First-principles data

1. Fe3Al2Si4 [Cmcm], (100) surface, ending in Fe3Al2Si4 over Fe3Al2Si4: r²SCAN work function Φ 4.90 eV
2. rhombohedral In3Te4 [R-3m], (10-11) facet, top layer a half layer of In, then Te, Te, In and In: r2SCAN+rVV10 work function Φ 4.80 eV
3. Li2MgIr [P-43m], (111) surface, ending in Li over Li3Mg: r²SCAN work function Φ 3.12 eV
4. cubic In3Ce [Pm-3m], (110) facet, top layer CeIn, then 2 In: r²SCAN work function Φ 3.01 eV
5. tetragonal Nb7BaO9 [P4/mmm], (101) facet, top layer a half layer of O, then Nb2O2: r²SCAN work function Φ 3.18 eV
6. cubic Pd3LaS4 [Pm-3n], (211) facet, top layer a half layer of S, then Pd: r²SCAN work function Φ 4.85 eV
7. hexagonal Bi2PdZr6 [P-62m], (0001) facet, top layer Zr3Bi2, then Zr3Pd: r²SCAN work function Φ 3.68 eV
8. Mn2RuSn [I-4m2], (101) surface, ending in Mn over Ru: r²SCAN work function Φ 3.68 eV
9. B19′ CuZr martensite, (010) facet, top layer CuZr, then CuZr: r²SCAN work function Φ 3.88 eV
10. monoclinic Ru2Si [C2/m], (100) facet, top layer Ru, then Si: r²SCAN work function Φ 4.09 eV
11. rhombohedral Ir3Co2 [R-3m], (01-12) facet, top layer a half layer of Ir, then Co, Ir and Ir: r²SCAN work function Φ 5.10 eV
12. Nb2NiAl3 [P63/mmc], (10-11) surface, ending in half a plane of Ni over 2 Al: r²SCAN work function Φ 4.39 eV